Calculated properties

With CAM-B3LYP, we obtain for HgZn4SSe4 (R3m, no. 160) (biaxially strained by +1% in the (10-10) plane, cell otherwise fixed) a calculated smallest direct gap of 3.529 eV, an energy relative to the unstrained cell of 2.222 meV/atom and a mean in-plane stress, positive in tension of 1.468 GPa.